{"compound": "pristine Ru(0001)", "system": "reaction HfCp(NMe2)3 → Hf(C5H5)(NMe2)2* + NMe2* (HfCp(NMe2)3 = (cyclopentadienyl)tris(dimethylamido)hafnium) at a full inhibitor layer of octylphosphonic acid (bound by OctPO3H2 → PC8H18O3* + ½ H2; 5.7 per nm²), 1.57 nm² cell", "method": "optB88-vdW//r²SCAN+rVV10", "remark": "not checked against measurements; a surface atom is drawn up, over an unknown barrier; from a constrained structure, not a true saddle", "transition-state energy referenced to the reactants at infinite separation [eV]": 9.45, "Ea from the adsorbed state [eV]": 10.14, "change in transition-state energy due to the inhibitor (inhibited − uninhibited, most favorable site on each) [eV]": 11.16}
{"compound": "amorphous HfO2 film surface with an areal OH density of 6.7/nm²", "system": "HfCl4 adsorbed on a full inhibitor layer of 1,3-dimethylimidazol-2-ylidene (bound by IMe + H* → C5H9N2*; 0.8 per nm²), 1.19 nm² cell", "method": "HSE06-D3(BJ)//r²SCAN+rVV10", "remark": "not checked against measurements; one patch of a glass that a learned potential made", "adsorption energy for molecular (undissociated) adsorption, negative if favourable [eV]": -3.48}
{"compound": "bare TiN(100)", "system": "reaction AlHMe2 → C2H6Al* + H* (by C-H scission, on the surface's metal atoms; AlHMe2 = hydridodimethylaluminium) at a full inhibitor layer of butanethiol (bound by BuSH → C4H9S* + ½ H2; 5.6 per nm²), less one molecule per cell,, 1.78 nm² cell, gas at 10 Pa", "method": "transition-state theory on rev-vdW-DF2//r²SCAN+rVV10", "remark": "not checked against measurements; from a constrained structure, not a true saddle; other bonds change too; the inhibitors move aside, over an unknown barrier; the reference layer relaxed to a lower form; with estimated vibrations", "common logarithm of the rate coefficient for the reverse process (per second) at 250 °C": 12.2}
{"compound": "pristine W(110)", "system": "Mo(CO)6 adsorbed on a full inhibitor layer of (dimethylamino)dimethyl(octyl)silane (bound by SiMe2(nOct)(NMe2) → SiC11H26N* + CH3*; 1.3 per nm²), less one molecule per cell,, 1.48 nm² cell", "method": "r²SCAN+rVV10", "remark": "not checked against measurements", "adsorption energy for molecular (undissociated) adsorption, negative if favourable [eV]": -0.64}
{"compound": "pristine Cu(100)", "system": "reaction [C4H9S]* + HfCl4 → Cl* + [C4H9S]HfCl3 at a full inhibitor layer of butanethiol (bound by BuSH → C4H9S* + ½ H2; 5.9 per nm²), less one molecule per cell,, 1.01 nm² cell, gas at 10 Pa", "method": "transition-state theory on rev-vdW-DF2//r²SCAN+rVV10", "remark": "not checked against measurements; from a constrained structure, not a true saddle; the reference layer relaxed to a lower form; the top may be a constrained point on the way into the layer; with estimated vibrations", "log10 of the net turnover frequency in s⁻¹ at 150 °C, neglecting competing reactions": -6.8, "log10 of the net turnover frequency in s⁻¹ at 250 °C, neglecting competing reactions": -5.4, "log10 of the net turnover frequency in s⁻¹ at 350 °C, neglecting competing reactions": -4.4}
{"compound": "TiN(111) bearing a full monolayer of O on the next N sites, one third of them capped with H, vs. amorphous HfO2 at 6.7 OH/nm²", "system": "initial uptake of tetrakis(tert-butoxo)hafnium with no inhibitor, precursor at 10 Pa", "method": "transition-state theory on rev-vdW-DF2//r²SCAN+rVV10 (no better than guessing on published processes)", "remark": "this method missed its lab check on sticking probabilities; first steps on ideal surfaces, not a film's selectivity; one patch of a glass that a learned potential made; this approach missed its lab check on selectivity", "lg of the uptake rate on surface-oxidised TiN relative to that on HfO2, at 150 °C": -0.1, "lg of the uptake rate on surface-oxidised TiN relative to that on HfO2, at 250 °C": -1.8, "lg of the uptake rate on surface-oxidised TiN relative to that on HfO2, at 350 °C": -3.3}
{"compound": "β-Si3N4(0001) with 6.0 OH and 6.0 NH per nm², carrying the product of O-H* + Mo(C6H6)2 → O-Mo(C6H6)(C6H6·H)*", "system": "reaction Mo(C6H6)(C6H6·H)* + H2 → MoH(C6H6)(C6H6·H)* + H* (with that H on an atom that held the fragment), 1.50 nm² cell", "method": "HSE06-D3(BJ)//r²SCAN+rVV10", "remark": "not checked against measurements; a product has no bond to the surface, and might desorb; other bonds change too; the slab has a lower form", "energy of the adsorbed products relative to the separated reactants [eV]": -0.61}
{"compound": "bare amorphous Al2O3", "system": "bis(ethylcyclopentadienyl)ruthenium adsorbed on a full inhibitor layer of aniline (bound by aniline → C6H6N* + H*; 2.7 per nm²), 1.11 nm² cell, gas at 10 Pa", "method": "transition-state theory on optB88-vdW//r²SCAN+rVV10", "remark": "not checked against measurements; one patch of a glass that a learned potential made; with estimated vibrations", "common logarithm of the fraction of sites occupied by the intact molecule at equilibrium at 250 °C, disregarding reactions": -0.1}
{"compound": "dried amorphous SiO2 surface exposing strained Si sites (free OH density 1.4 nm⁻²)", "system": "reaction O-H* + Ru(tmm)(CO)3 → O-Ru(CO)3(tmm·H)* (Ru(tmm)(CO)3 = tricarbonyl(trimethylenemethane)ruthenium) at a full inhibitor layer of butanethiol (bound by BuSH → C4H9S* + H*; 0.7 per nm²), 1.45 nm² cell", "method": "rev-vdW-DF2//r²SCAN+rVV10", "remark": "not checked against measurements; from a constrained structure, not a true saddle; one patch of a glass that a learned potential made; the slab has a lower form; the true top may be higher", "transition-state energy referenced to the reactants at infinite separation [eV]": 0.47, "change in transition-state energy due to the inhibitor (inhibited − uninhibited, most favorable site on each) [eV]": 0.20}
{"compound": "amorphous MoO3 surface bearing 4.1 OH groups per square nanometer, a model of the native oxide on Mo metal", "system": "reaction O-H* + Ru(EtCp)(dmpd) → O-Ru(dmpd)* + EtCpH (Ru(EtCp)(dmpd) = (2,4-dimethylpentadienyl)(ethylcyclopentadienyl)ruthenium), 1.46 nm² cell", "method": "optB88-vdW//r²SCAN+rVV10", "remark": "r2SCAN+rVV10 missed its lab check on barriers; a spin crossing wasn't calculated; an approximate top, which may be no true saddle; an electron probably moves on adsorption; its electronic state is in doubt; one patch of a glass that a learned potential made; the adsorbed molecule is an ion; the path was followed in a higher electronic state", "Ea from the adsorbed state [eV]": 1.40}
{"compound": "pristine Mo(110)", "system": "reaction Ta(NtBu)(NMe2)3 → C10H26N4Ta* + H* (by C-H scission; Ta(NtBu)(NMe2)3 = (tert-butylimido)tris(dimethylamido)tantalum) at a full inhibitor layer of (dimethylamino)trimethylsilane (bound by SiMe3(NMe2) → SiC5H14N* + ½ H2; 2.0 per nm²), 1.54 nm² cell", "method": "optB88-vdW//r²SCAN+rVV10", "remark": "not checked against measurements", "transition-state energy referenced to the reactants at infinite separation [eV]": 0.58, "Ea from the adsorbed state [eV]": 1.51, "change in transition-state energy due to the inhibitor (inhibited − uninhibited, most favorable site on each) [eV]": 3.43}